With HSE06 with independent particles, we obtain for CuInGeSe4 in I-4 (wavelength: 228) a HSE06 absorption coefficient at 228 nm of 90.06 per μm and a HSE06 high-frequency dielectric constant in the independent-particle approximation of 7.27.